First-principles data

zinc-blende SiGe (space group F-43m) | r²SCAN (remark: doubtful: it includes the strain energy of another functional's geometry) | energy relative to the I-4m2 structure -417.7 meV/atom
SnGe (space group P63/mmc) | PET-OMAD-S (machine-learned potential) | energy relative to the I-4m2 structure 40.35 meV/atom
zincblende SiSn | GFN1-xTB (tight binding) | energy relative to the I-4m2 structure 279.4 meV/atom
rhombohedral GeSb2Se4 (space group R3m, No. 160) | PET-OMAD-S (machine-learned potential) (remark: doubtful: it includes the strain energy of another functional's geometry) | energy relative to the I-4m2 structure -72.75 meV/atom
hexagonal SiPb (space group P63mc, No. 186) | r²SCAN (remark: doubtful: it includes the strain energy of another functional's geometry) | energy relative to the I-4m2 structure -171.8 meV/atom